Computed values

compound & case & method & remark & lower bound on log10 of the ratio of uptake rates, Cu(111) to Al2O3, at 150 °C & upper bound for the uptake rate on Cu(111) relative to that on Al2O3, as log10, at 150 °C \\
\hline
clean Cu(111) surface versus an a-Al2O3 surface with 7.2 OH groups per nm² & initial uptake of trimethylaluminium after the inhibitor acetic acid (100 Pa; a layer with a one-molecule gap in each cell wherever it stays), precursor at 10 Pa & transition-state theory on r²SCAN+rVV10 (no better than guessing on published processes) & this method missed its lab check on sticking probabilities; first steps on ideal surfaces, not a film's selectivity; one patch of a glass that a learned potential made; the limits are for a further step that takes 1 s or no time; the slab has a lower form; this approach missed its lab check on selectivity; uptake on Al2O3 is rough; uptake on Cu(111) is rough & -0.2 & 2.2 \\